Simulation summary

- ZrC (space group Fm3̄m, no. 225), added Ge atom, C-site kick-out, with the displaced C kept in the cell: r2SCAN Bader charge of Ge -0.89 e, magnetic moment of Ge 0 μB, relaxation volume 20.0 Å³, shortest Ge-C distance 2.12 Å, shortest Ge-Zr distance 2.54 Å
- dimer-reconstructed Si₀.₅Ge₀.₅(100) bearing OH on Si and H on Ge in all dimers, in an alternating left-right pattern along the row, surface Ge atom (bonded to H and 2 Si, and to C of the adsorbate; 1.4 Å below the adsorbate-free surface's top heavy atom) beside reacted C2H4 (inserted into a surface Ge-Si bond), θ = 0.82 nm⁻²: r2SCAN on r2SCAN+rVV10 geometries (remark: one random arrangement of the alloy; other products may be lower) Bader charge of Ge (ground state) 0.47 e, Bader charge of Ge (with the core hole, counting its charge) -0.01 e